DFT results

compound	symmetry	case	functional	result
TlInTe (thallium indium telluride)	P-3m1	-	r²SCAN+rVV10	shear modulus 12 GPa; Young's modulus E 31 GPa
Cu2WO4	Pbcn	-	DFT-r2SCAN	net magnetic moment μ 0.00 μB/atom
MgZnS2 (magnesium zinc sulfide)	P3m1	-	DFT-r2SCAN	formation enthalpy -1.23 eV per atom
zinc-blende boron monophosphide	-	-	DFT-HSE06	net magnetic moment μ 0.00 μB/atom
Ti7Al13	P4/mmm	(100) surface	DFT-r2SCAN	specific surface energy 1.74 J/m2
Cs3BiSe3	P213	-	an optimally tuned hybrid with spin-orbit coupling	calculated E_gap 3.34 eV
YNi6Ga4	P-6m2	-	DFT-r2SCAN	formation enthalpy -0.43 eV per atom
BiVMoO7 (bismuth vanadium molybdenum oxide)	P-1	-	DFT-HSE06	calculated min. direct gap 3.09 eV; calculated band gap with SOC 2.66 eV
SrZr2N3 (strontium zirconium nitride)	P6_3/mmc	(10-11) facet	DFT-r2SCAN	specific surface energy 1.47 J/m2
Ti4Ni2N (titanium nickel nitride)	Fd-3m	-	DFT-r2SCAN	bulk modulus B 195 GPa
Ba2WO2N2	P2_1/c	-	DFT-HSE06	calculated E_gap 4.05 eV
Ca3MoO6 (calcium molybdenum oxide)	R-3	-	DFT-r2SCAN	calculated density 3.76 g/cm3; energy above the lowest-energy combination of other phases -4 meV per atom; cohesive energy per atom 5.83 eV per atom
Nb5Rh5GaGe4 (niobium rhodium gallium germanide)	I-4	-	DFT-r2SCAN	calculated density 8.47 g/cm3; energy above the lowest-energy combination of other phases 60 meV per atom; cohesive energy per atom 5.77 eV per atom; electronic DOS g(E_F) 0.63 per eV per atom
Sc3Ta2Pb2B8 (scandium tantalum lead boride)	R-3m	-	DFT-r2SCAN	formation enthalpy -0.75 eV per atom
LiAl6Sb6Br	Pmn2_1	-	r²SCAN+rVV10	cell volume per atom 28.7 A^3/atom
Sc9Mg3O2 (scandium magnesium oxide)	P-3m1	-	DFT-r2SCAN	cell volume per atom 19.9 A^3/atom
Hf3C2Bi2	R-3m	-	r²SCAN+D4	cell volume per atom 19.4 A^3/atom
Nb2AuC	Cmcm	-	DFT-r2SCAN	cell volume per atom 14.7 A^3/atom
PaOF3	R-3c	-	r²SCAN+rVV10	formation enthalpy -4.02 eV per atom
Ca2WTeO8	P2/c	-	DFT-r2SCAN	optical dielectric constant calculated with r2SCAN 3.60
ZnBePN3	Cc	-	DFT-r2SCAN	net magnetic moment μ 0.00 μB/atom
V5B12 (vanadium boride)	P6/mmm	-	DFT-r2SCAN	cell volume per atom 7.7 A^3/atom
RbTiVS4 (rubidium titanium vanadium sulfide)	Cm	-	DFT-r2SCAN	formation enthalpy -1.45 eV per atom
Mg-Os-Au-Sn compound Mg8OsAu8Sn10	I-4m2	-	DFT-PBEsol	cell volume per atom 22.2 A^3/atom
Hf4TlGaPbN2	Pmn2_1	-	DFT-r2SCAN	shear modulus 71 GPa; Young's modulus E 176 GPa
Ti12Pt2Au4C9 (titanium platinum gold carbide)	R-3m	-	DFT-r2SCAN	formation enthalpy -0.85 eV per atom
wurtzite-stannite Cu2ZnGeS4	Pmn21	interstitial H	r²SCAN, against HSE06's band edges	donor ionization energy 0.67 eV; acceptor level above the VBM 1.10 eV; deepest defect transition level, from the nearer of the VBM and CBM 0.67 eV; H⁺ interstitial formation energy at the valence band edge 1.04 eV
LiCdInS3	Cm	-	HSE06+D3	net magnetic moment μ 0.00 μB/atom
CuAl2BO6	Pnma	-	r²SCAN+U	bulk modulus B 210 GPa
Nb-Fe-Al compound Nb3Fe3Al2	C2/c	-	DFT-r2SCAN	cell volume per atom 14.6 A^3/atom
Sc2Hf3N6	C2/m	-	DFT-r2SCAN	cell volume per atom 12.5 A^3/atom
FeIn2CrO6 (iron indium chromium oxide)	Ibca	-	DFT-HSE06	net magnetic moment μ 0.00 μB/atom